Simulation summary

Calculations on AlGeTe (space group R-3m) with HSE06+D3 yield a strongest IR peak position in HSE06 of 278 cm-1, a maximum IR mode intensity calculated with HSE06 of 382 km/mol per formula unit, a volume-normalized sum of all IR mode intensities calculated with HSE06 of 5.80 km/mol per Å³, a HSE06-calculated ratio of the strongest infrared line's strength to the summed strength of all lines of 82 % and a HSE06 maximum zone-center phonon frequency without the non-analytical term correction of 420 cm-1. Calculations on monoclinic FeNbO₄ (space group P2/c, no. 13) with DFT-HSE06 (remark: with a line 84% as strong at 450 cm⁻¹) yield a strongest IR peak position in HSE06 of 571 cm-1.